Computed values

r2SCAN + Landauer transport predicts that the Σ9 (110)/(-7-78)[1-10] asymmetric tilt grain boundary in bcc Ta (remark: this method missed its lab check; may depend on the cell's size; may not be converged) has a specific resistance (resistance × area) of 1.15 fΩ m², a mean electron reflectivity of 66.4 % and a Landauer conductance per unit cross-sectional area of 0.5757 ×10¹⁵ S/m².
PBEsol + Landauer transport gives the Ir2Si-terminated MnP-type IrSi(101) / 7.3 O atoms per nm² / Ir2Si-terminated MnP-type IrSi(101) junction (listed from the bottom up, close-packed rows parallel, the two leads aligned) (remark: the same calculation in r2SCAN missed its lab check on sharp joins of pure metals; an idealized interface; may not be converged; a lower structure may exist) a specific resistance (resistance × area) of 11.5 fΩ m², a mean electron reflectivity of 74.6 % and a Landauer conductance per unit cross-sectional area of 0.06469 ×10¹⁵ S/m².
PBEsol+SOC + Landauer transport predicts that the (30-31) twin–matrix interface in TaN (structure type WC) (remark: the same calculation in r2SCAN missed its lab check on pure metals' clean boundaries; sensitive to the cell, as the crystal has few channels; may not be converged) has a specific resistance (resistance × area) of 192 fΩ m², a mean electron reflectivity of 76.7 % and a Landauer conductance per unit cross-sectional area of 0.003999 ×10¹⁵ S/m².